Calculations on a free-standing (011) film of 8 cation layers cut from polar orthorhombic (Pca21) HfO2 (polar axis c, with 3 HCl taken up on each face per 37 Å² cell) with LDA on r2SCAN+rVV10 geometries (remark: not checked against measurements; it may have no barrier to the lower form; some molecules are loosely bound and turn easily; sensitive to the arrangement of H; only metastable) yield a vacuum level of the positively polarized surface relative to the negatively polarized surface of -0.60 eV. With r2SCAN on r2SCAN+rVV10 geometries, we obtain for a substrate-free Hf0.5Zr0.5O2 film with a thickness of 6 cation layers, cut parallel to the (101) plane of the polar Pca21 crystal (polar axis c, Hf and Zr in alternate planes, bare) (remark: not checked against measurements; it may have no barrier to the lower form; only metastable) a vacuum level of the positively polarized surface relative to the negatively polarized surface of -0.90 eV.